Relaxed structures from a DFT study of these cases:
- bis(ethylcyclopentadienyl)ruthenium adsorbed on a full inhibitor layer of (dimethylamino)trimethylsilane (bound by SiMe3(NMe2) + H* → SiC3H9* + C2H7N; 3.1 per nm²) on hydroxylated monoclinic HfO2(-111), with 2.3 terminal OH and 2.3 bridging OH per nm²
- the reaction O-[C3H9Si]* + Ru(EtCp)2 → O-Ru(EtCp)* + [C3H9Si]EtCp (Ru(EtCp)2 = bis(ethylcyclopentadienyl)ruthenium) at a full inhibitor layer of (dimethylamino)trimethylsilane (bound by SiMe3(NMe2) + H* → SiC3H9* + C2H7N; 3.1 per nm²) on hydroxylated monoclinic HfO2(-111), with 2.3 terminal OH and 2.3 bridging OH per nm²
- the reaction O-H* + Ru(EtCp)2 → O-Ru(EtCp)* + EtCpH (Ru(EtCp)2 = bis(ethylcyclopentadienyl)ruthenium) at a full inhibitor layer of (dimethylamino)trimethylsilane (bound by SiMe3(NMe2) + H* → SiC3H9* + C2H7N; 3.1 per nm²) on hydroxylated monoclinic HfO2(-111), with 2.3 terminal OH and 2.3 bridging OH per nm²
- bis(ethylcyclopentadienyl)ruthenium adsorbed on a full inhibitor layer of (dimethylamino)trimethylsilane (bound by SiMe3(NMe2) + H* → SiC3H9* + C2H7N; 3.1 per nm²), less one molecule per cell, on hydroxylated monoclinic HfO2(-111), with 2.3 terminal OH and 2.3 bridging OH per nm²
- the reaction O-H* + Ru(EtCp)2 → O-Ru(EtCp)* + EtCpH (Ru(EtCp)2 = bis(ethylcyclopentadienyl)ruthenium) at a full inhibitor layer of (dimethylamino)trimethylsilane (bound by SiMe3(NMe2) + H* → SiC3H9* + C2H7N; 3.1 per nm²), less one molecule per cell, on hydroxylated monoclinic HfO2(-111), with 2.3 terminal OH and 2.3 bridging OH per nm²
- the reaction O-[C3H9Si]* + Ru(EtCp)2 → O-Ru(EtCp)* + [C3H9Si]EtCp (Ru(EtCp)2 = bis(ethylcyclopentadienyl)ruthenium) at a full inhibitor layer of (dimethylamino)trimethylsilane (bound by SiMe3(NMe2) + H* → SiC3H9* + C2H7N; 3.1 per nm²), less one molecule per cell, on hydroxylated monoclinic HfO2(-111), with 2.3 terminal OH and 2.3 bridging OH per nm²

They can include metastable forms and reference structures, such as a clean host or a free molecule. Learned potentials proposed many of the starting structures, and made any amorphous part.

A slab (C23H54Hf36O78RuSi3), relaxed in r2SCAN+rVV10 with the first 45 atoms held:
195
Lattice="11.8704 0 0 -4.9449 11.0328 0 0 0 32.5" pbc="T T F"
H 5.751 0.775 6.004
H 0.148 4.439 6
H 6.411 8.122 6.001
O 6.536 0.742 6.556
O 0.933 4.409 6.553
O 7.196 8.091 6.554
H 7.313 2.317 6.789
H 1.708 5.995 6.787
H -3.897 9.674 6.787
O 7.827 3.063 7.194
O 2.221 6.74 7.193
O -3.384 10.418 7.194
O 10.59 0.437 7.717
O 4.985 4.115 7.717
O -0.62 7.793 7.717
O 4.18 0.523 7.891
O -1.425 4.201 7.891
O 4.84 7.878 7.891
O 1.743 1.992 8.309
Hf 9.5 2.307 8.263
O 8.008 5.67 8.308
Hf 3.895 5.984 8.263
O 2.403 9.348 8.307
Hf -1.71 9.662 8.263
Hf 6.26 0.164 8.485
O 8.253 0.694 8.528
Hf 3.756 2.563 8.468
Hf 0.655 3.841 8.484
O 2.648 4.372 8.528
Hf -1.849 6.241 8.467
Hf 6.92 7.519 8.484
O -2.957 8.05 8.527
Hf 4.416 9.918 8.467
Hf 0.508 0.409 8.787
Hf 6.774 4.087 8.787
Hf 1.168 7.764 8.787
O 5.817 2.115 9.188
O 0.213 5.793 9.187
O 6.478 9.47 9.187
O -0.555 2.245 9.378
O 5.71 5.923 9.378
O 0.105 9.6 9.378
O 8.502 3.201 9.729
O 2.897 6.879 9.728
O -2.708 10.556 9.728
O 3.711 2.789 10.426
O -1.91 6.475 10.438
O 4.379 10.147 10.433
O 6.625 0.151 10.788
O 1.006 3.84 10.775
O 7.291 7.521 10.798
O 0.2 0.291 10.949
O 6.475 3.984 10.947
O 0.858 7.658 10.94
Hf 5.499 1.971 11.283
Hf -0.127 5.668 11.288
Hf 6.166 9.329 11.298
Hf -0.27 2.286 11.531
O 4.884 7.761 11.54
O 4.219 0.412 11.554
O -1.4 4.095 11.56
Hf 6.009 5.973 11.558
Hf 0.383 9.637 11.554
O 9.637 1.675 11.735
O 4.044 5.357 11.726
Hf 2.919 7.176 11.75
O -1.587 9.034 11.711
Hf -2.697 10.846 11.747
Hf 8.504 3.519 11.764
Hf 8.369 0.107 11.981
Hf 2.749 3.805 11.966
Hf -2.864 7.473 12.042
O 1.784 1.805 12.313
O 2.432 9.151 12.328
O 8.016 5.493 12.377
O 7.236 1.948 12.52
O 1.628 5.639 12.492
O -3.974 9.313 12.565
O 4.533 2.957 12.826
O -1.092 6.637 12.861
O 5.164 10.218 12.873
O -0.215 2.686 13.523
O 6.055 6.406 13.599
O 0.406 9.978 13.574
O 8.81 3.559 13.916
O 3.251 7.206 13.905
O -2.33 10.933 13.892
O 2.413 3.684 14.064
O 3.099 11.012 14.089
O -3.177 7.39 14.174
Hf 1.5 1.721 14.442
Hf 2.177 9.035 14.455
O 0.197 0.177 14.631
Hf 7.712 5.413 14.607
O 5.631 1.389 14.849
Hf 7.628 1.926 14.77
Hf 4.505 3.212 14.766
O 0.016 5.097 14.813
Hf 2.021 5.656 14.751
Hf -1.11 6.903 14.821
O 0.906 7.489 14.845
Hf 5.176 10.575 14.815
O 6.524 3.741 14.929
Hf -3.539 9.441 14.862
Hf -1.26 3.513 14.984
Hf -0.586 10.836 15.083
Hf 5.084 7.114 15.151
O 6.399 8.83 15.17
O 9.719 1.584 15.285
O 4.08 5.217 15.295
O -1.499 8.911 15.346
O 3.274 1.722 15.535
O 3.944 8.974 15.544
O -2.344 5.338 15.607
O 0.391 2.669 16.065
O 1.152 10.006 16.086
O 6.615 6.176 16.178
H 1.658 10.747 16.48
H 0.908 3.321 16.56
O -3.234 10.419 16.705
O 7.521 1.354 16.757
O 1.831 5.543 16.766
H 5.898 3.461 17.033
H -0.181 7.979 17.004
H 8.443 7.094 17.148
H 10.801 0.253 17.237
H -1.072 6.437 17.336
H 6.372 8.694 17.319
H 3.616 4.93 17.462
H 4.585 10.011 17.456
H 4.678 0.666 17.628
H 2.382 2.539 17.69
H 10.453 2.811 17.748
C -0.335 7.16 17.71
C 4.986 10.961 17.824
H 8.937 3.732 17.913
H 2.301 8.572 17.851
Si 8.586 1.23 17.985
C 5.536 3.869 17.968
Si 2.258 0.061 18.09
Si 1.298 6.341 18.074
C 8.217 7.608 18.085
C 6.801 8.114 18.12
H -0.39 9.978 18.061
C 4.385 4.693 18.179
H -2.928 8.424 18.173
C -0.814 10.967 18.239
C 9.489 2.856 18.268
C 1.915 1.874 18.415
H 3.526 7.434 18.415
H 0.851 2.104 18.489
Ru 6.248 5.843 18.54
C 2.479 7.728 18.524
H -0.784 7.613 18.594
H 5.38 10.754 18.825
H -1.863 5.561 19.109
C 6.275 3.766 19.174
H 4.382 0.208 19.27
H 9.725 3.022 19.323
H 7.191 3.222 19.323
H 0.161 4.538 19.342
C 8.178 6.67 19.27
H 2.367 2.088 19.39
C 6.221 7.917 19.364
H 2.5 10.612 19.403
C 7.636 0.652 19.504
C 1.065 5.135 19.491
C 4.458 5.135 19.53
H 2.326 8.079 19.55
H 6.667 1.135 19.624
H 1.894 4.434 19.574
H 5.287 8.334 19.711
H -4.456 10.384 19.718
C -3.366 10.362 19.696
C -2.561 5.893 19.875
H 3.755 5.787 20.026
H -3.048 9.354 19.96
C 7.091 7.046 20.095
C 5.605 4.545 20.165
H 8.905 4.981 20.326
H 8.214 0.795 20.423
H 0.96 5.661 20.444
H -3.018 11.027 20.493
H -1.375 7.595 20.574
C -1.832 6.684 20.966
H 6.96 6.762 21.128
H -1.046 6.083 21.423
C 5.909 4.538 21.625
H 5.708 2.386 21.838
H 6.991 4.542 21.786
H -2.528 6.985 21.752
H 4.214 3.277 22.137
H 5.505 5.438 22.097
C 5.296 3.296 22.279
H 5.502 3.281 23.35

A slab (C16H44Hf36O78RuSi3), relaxed in r2SCAN+rVV10 with the first 45 atoms held:
178
Lattice="11.8704 0 0 -4.9449 11.0328 0 0 0 32.5" pbc="T T F"
H 5.751 0.775 6.004
H 0.148 4.439 6
H 6.411 8.122 6.001
O 6.536 0.742 6.556
O 0.933 4.409 6.553
O 7.196 8.091 6.554
H 7.313 2.317 6.789
H 1.708 5.995 6.787
H -3.897 9.674 6.787
O 7.827 3.063 7.194
O 2.221 6.74 7.193
O -3.384 10.418 7.194
O 10.59 0.437 7.717
O 4.985 4.115 7.717
O -0.62 7.793 7.717
O 4.18 0.523 7.891
O -1.425 4.201 7.891
O 4.84 7.878 7.891
O 1.743 1.992 8.309
Hf 9.5 2.307 8.263
O 8.008 5.67 8.308
Hf 3.895 5.984 8.263
O 2.403 9.348 8.307
Hf -1.71 9.662 8.263
Hf 6.26 0.164 8.485
O 8.253 0.694 8.528
Hf 3.756 2.563 8.468
Hf 0.655 3.841 8.484
O 2.648 4.372 8.528
Hf -1.849 6.241 8.467
Hf 6.92 7.519 8.484
O -2.957 8.05 8.527
Hf 4.416 9.918 8.467
Hf 0.508 0.409 8.787
Hf 6.774 4.087 8.787
Hf 1.168 7.764 8.787
O 5.817 2.115 9.188
O 0.213 5.793 9.187
O 6.478 9.47 9.187
O -0.555 2.245 9.378
O 5.71 5.923 9.378
O 0.105 9.6 9.378
O 8.502 3.201 9.729
O 2.897 6.879 9.728
O -2.708 10.556 9.728
O 3.707 2.784 10.433
O -1.904 6.463 10.436
O 4.369 10.144 10.431
O 6.62 0.15 10.791
O 1.013 3.834 10.781
O 7.284 7.512 10.788
O 0.203 0.3 10.946
O 6.474 3.98 10.943
O 0.863 7.655 10.941
Hf 5.495 1.977 11.293
Hf -0.115 5.659 11.291
Hf 6.154 9.329 11.292
Hf -0.266 2.286 11.545
Hf 6.004 5.965 11.543
O 4.222 0.415 11.582
O -1.392 4.093 11.572
O 4.879 7.763 11.556
Hf 0.387 9.635 11.551
O 9.638 1.674 11.729
O 4.034 5.357 11.704
O -1.586 9.038 11.696
Hf -2.699 10.854 11.745
Hf 8.511 3.505 11.759
Hf 2.912 7.169 11.753
Hf 8.362 0.111 11.99
Hf 2.754 3.804 11.986
Hf -2.853 7.474 12.009
O 1.785 1.807 12.337
O 2.429 9.146 12.348
O 8.03 5.481 12.362
O 7.237 1.952 12.517
O 1.628 5.629 12.509
O -3.976 9.312 12.522
O 4.545 2.985 12.847
O -1.065 6.657 12.853
O 5.157 10.246 12.86
O -0.222 2.672 13.549
O 6.034 6.348 13.567
O 0.396 9.933 13.579
O 8.81 3.545 13.921
O 3.224 7.193 13.912
O -2.348 10.909 13.901
O 2.433 3.677 14.098
O -3.177 7.374 14.12
O 3.086 11.018 14.1
Hf 1.497 1.708 14.475
Hf 7.726 5.403 14.543
Hf 2.153 9.028 14.481
O 0.192 0.176 14.639
O 5.62 1.386 14.791
Hf 7.615 1.938 14.795
Hf 4.51 3.209 14.802
O 0.019 5.082 14.813
Hf 2.023 5.629 14.814
Hf -1.102 6.888 14.815
Hf -3.576 9.381 14.794
Hf 5.163 10.577 14.808
Hf -1.255 3.494 15.019
O 6.522 3.765 14.989
O 0.921 7.464 14.979
O 6.338 8.815 15.024
Hf 5.057 7.146 15.089
Hf -0.593 10.827 15.064
O 9.708 1.577 15.328
O 4.101 5.235 15.353
O -1.5 8.882 15.356
O 3.921 8.98 15.537
O 3.279 1.682 15.575
O -2.345 5.341 15.576
O 0.43 2.674 16.111
O 6.706 6.353 16.089
O 1.115 10.055 16.112
H 0.959 3.366 16.546
H 1.624 10.807 16.486
O -3.474 10.096 16.68
O 7.447 1.422 16.77
O 1.819 5.315 16.807
H -0.724 7.281 17.347
H 10.525 0.006 17.479
H 4.136 9.972 17.54
H 10.465 2.656 17.747
H -3.203 7.286 17.734
H 6.049 3.251 17.767
H 9.031 3.722 17.825
H 3.961 5.002 17.763
H -1.185 5.612 17.795
H 1.749 8.424 17.808
H -0.589 9.388 17.839
C 4.63 10.835 17.993
Si 8.436 1.292 18.067
Ru 6.585 6.025 18.075
C -0.547 6.459 18.055
Si 1.274 6.03 18.164
H 3.243 7.574 18.168
Si -3.066 9.73 18.197
C 9.509 2.832 18.252
C 5.893 4.084 18.441
C 4.797 5.001 18.45
C 2.186 7.644 18.44
H 7.107 8.044 18.353
H -0.992 11.008 18.426
C 8.212 7.946 18.483
C -1.236 9.941 18.518
H -0.894 6.849 19.018
H 4.897 10.54 19.011
H 1.1 0.837 19.121
H 9.753 3.062 19.294
H 0.864 3.935 19.401
C -3.918 10.828 19.446
H 6.867 0.018 19.46
C 6.793 4.483 19.499
C 5.041 5.951 19.509
H 8.438 7.591 19.487
H 2.126 7.987 19.477
H -0.974 9.655 19.542
C 7.352 0.994 19.567
C 1.451 4.839 19.597
H 6.896 10.595 19.571
H 6.562 1.737 19.69
H 7.735 4.013 19.734
H 2.484 4.529 19.768
H 4.409 6.789 19.762
C 6.257 5.614 20.178
H -3.435 10.75 20.423
H 7.939 0.968 20.49
H 1.074 5.278 20.525
H 6.616 7.369 21.318
H 7.927 6.198 21.351
C 6.837 6.298 21.369
C 6.29 5.718 22.676
H 5.205 5.822 22.721
H 6.525 4.655 22.754
H 6.719 6.228 23.54
